cubic Sc2O3 (space group Ia-3), H on O's site / DD-RSH-CAM / distance between H and its nearest neighbor Sc in the +1 charge state 2.18 Å / H off-site displacement, q = +1 0.05 Å / distance between H and its nearest neighbor Sc in the 0 charge state 2.06 Å / H off-site displacement, q = 0 0.19 Å / distance between H and its nearest neighbor Sc in the -1 charge state 2.00 Å / H off-site displacement, q = -1 0.50 Å